First-principles data

tungsten sulfide selenide (WSeS) (space group P$\bar{3}$m1); G0W0 from r2SCAN (with r2SCAN's spin-orbit coupling added); calculated least direct gap by G0W0 with spin-orbit coupling 1.85 eV; calculated excess of the least direct gap over the band gap by G0W0 with spin-orbit coupling 0.52 eV
Sr$_3$SnSe$_2$S$_2$ (space group Cm); G0W0 from r2SCAN (with r2SCAN's spin-orbit coupling added); calculated least direct gap by G0W0 with spin-orbit coupling 1.78 eV; calculated excess of the least direct gap over the band gap by G0W0 with spin-orbit coupling 0.00 eV
Sr$_3$SnSe$_4$ (space group I$\bar{4}$3m); G0W0 from r2SCAN (with r2SCAN's spin-orbit coupling added); calculated least direct gap by G0W0 with spin-orbit coupling 3.20 eV; calculated excess of the least direct gap over the band gap by G0W0 with spin-orbit coupling 0.00 eV
KF·4H$_2$O (space group P2$_1$/c); G0W0 from r2SCAN; calculated least direct gap by G0W0 with spin-orbit coupling 10.01 eV; calculated excess of the least direct gap over the band gap by G0W0 with spin-orbit coupling 0.04 eV
MgGa$_2$SiAs$_4$ (space group I$\bar{4}$2m); G0W0 from r2SCAN (with r2SCAN's spin-orbit coupling added); calculated least direct gap by G0W0 with spin-orbit coupling 1.71 eV; calculated excess of the least direct gap over the band gap by G0W0 with spin-orbit coupling 0.00 eV
Al5O6(AsO4) (space group P-1); G0W0 from r2SCAN (with r2SCAN's spin-orbit coupling added); calculated least direct gap by G0W0 with spin-orbit coupling 6.91 eV; calculated excess of the least direct gap over the band gap by G0W0 with spin-orbit coupling 0.11 eV
lead pyroarsenate (Pb$_2$As$_2$O$_7$) (space group C2); G0W0 from r2SCAN (with r2SCAN's spin-orbit coupling added); calculated least direct gap by G0W0 with spin-orbit coupling 4.28 eV; calculated excess of the least direct gap over the band gap by G0W0 with spin-orbit coupling 0.06 eV
Ba$_4$SnAs$_4$ (space group P4$_2$/nmc); G0W0 from r2SCAN (with r2SCAN's spin-orbit coupling added); calculated least direct gap by G0W0 with spin-orbit coupling 1.02 eV; calculated excess of the least direct gap over the band gap by G0W0 with spin-orbit coupling 0.00 eV
tetragonal ordered CdTe₀.₂₅Se₀.₂₅S₀.₅ (space group I4̄2m); G0W0 from r2SCAN (with r2SCAN's spin-orbit coupling added); calculated least direct gap by G0W0 with spin-orbit coupling 1.68 eV; calculated excess of the least direct gap over the band gap by G0W0 with spin-orbit coupling 0.00 eV
Bi$_4$O$_7$ (space group P$\bar{1}$); G0W0 from r2SCAN (with r2SCAN's spin-orbit coupling added); calculated least direct gap by G0W0 with spin-orbit coupling 2.50 eV; calculated excess of the least direct gap over the band gap by G0W0 with spin-orbit coupling 0.15 eV
As$_2$Se$_2$S (space group C2/m); G0W0 from r2SCAN (with r2SCAN's spin-orbit coupling added); calculated least direct gap by G0W0 with spin-orbit coupling 1.25 eV; calculated excess of the least direct gap over the band gap by G0W0 with spin-orbit coupling 0.14 eV
Ag$_2$GaAlTe$_4$ (space group I$\bar{4}$); G0W0 from r2SCAN (with r2SCAN's spin-orbit coupling added); calculated least direct gap by G0W0 with spin-orbit coupling 1.60 eV; calculated excess of the least direct gap over the band gap by G0W0 with spin-orbit coupling 0.00 eV
Cs$_3$CaH$_5$ (space group Immm); G0W0 from r2SCAN (with r2SCAN's spin-orbit coupling added); calculated least direct gap by G0W0 with spin-orbit coupling 4.88 eV; calculated excess of the least direct gap over the band gap by G0W0 with spin-orbit coupling 0.00 eV
Li$_4$BiInO$_6$ (space group P2/c); G0W0 from r2SCAN (with r2SCAN's spin-orbit coupling added); calculated least direct gap by G0W0 with spin-orbit coupling 2.72 eV; calculated excess of the least direct gap over the band gap by G0W0 with spin-orbit coupling 0.00 eV
Ba$_3$AgCdS$_3$F$_3$ (space group Pmmn); G0W0 from r2SCAN (with r2SCAN's spin-orbit coupling added); calculated least direct gap by G0W0 with spin-orbit coupling 3.01 eV; calculated excess of the least direct gap over the band gap by G0W0 with spin-orbit coupling 0.00 eV
In$_2$AlN$_3$ (space group Cmc2$_1$); G0W0 from r2SCAN (with r2SCAN's spin-orbit coupling added); calculated least direct gap by G0W0 with spin-orbit coupling 2.20 eV; calculated excess of the least direct gap over the band gap by G0W0 with spin-orbit coupling 0.00 eV
hafnium germanate (HfGeO$_4$) (space group I4$_1$/amd); G0W0 from r2SCAN (with r2SCAN's spin-orbit coupling added); calculated least direct gap by G0W0 with spin-orbit coupling 6.89 eV; calculated excess of the least direct gap over the band gap by G0W0 with spin-orbit coupling 0.00 eV
scandium carbodiimide (Sc$_2$(CN$_2$)$_3$) (space group R$\bar{3}$c); G0W0 from r2SCAN; calculated least direct gap by G0W0 with spin-orbit coupling 5.66 eV; calculated excess of the least direct gap over the band gap by G0W0 with spin-orbit coupling 0.07 eV
As$_2$Te$_2$S (space group R$\bar{3}$m); G0W0 from r2SCAN (with r2SCAN's spin-orbit coupling added); calculated least direct gap by G0W0 with spin-orbit coupling 0.78 eV; calculated excess of the least direct gap over the band gap by G0W0 with spin-orbit coupling 0.04 eV
Zn$_{24}$Se$_6$S$_{17}$ (space group Pm); G0W0 from r2SCAN (with r2SCAN's spin-orbit coupling added); calculated least direct gap by G0W0 with spin-orbit coupling 2.89 eV; calculated excess of the least direct gap over the band gap by G0W0 with spin-orbit coupling 0.00 eV
Cs2Li4O3 (space group I4/mmm); G0W0 from r2SCAN (with r2SCAN's spin-orbit coupling added); calculated least direct gap by G0W0 with spin-orbit coupling 4.15 eV; calculated excess of the least direct gap over the band gap by G0W0 with spin-orbit coupling 0.02 eV
AgSc(CO$_3$)$_2$ (space group R$\bar{3}$); G0W0 from r2SCAN (with r2SCAN's spin-orbit coupling added); calculated least direct gap by G0W0 with spin-orbit coupling 6.10 eV; calculated excess of the least direct gap over the band gap by G0W0 with spin-orbit coupling 0.29 eV
MgBeSi2C3 (space group P63/mmc); G0W0 from r2SCAN; calculated least direct gap by G0W0 with spin-orbit coupling 4.02 eV; calculated excess of the least direct gap over the band gap by G0W0 with spin-orbit coupling 1.32 eV
Ba$_2$HgTe$_2$ (space group P4/nmm); G0W0 from r2SCAN (with r2SCAN's spin-orbit coupling added); calculated least direct gap by G0W0 with spin-orbit coupling 2.09 eV; calculated excess of the least direct gap over the band gap by G0W0 with spin-orbit coupling 0.34 eV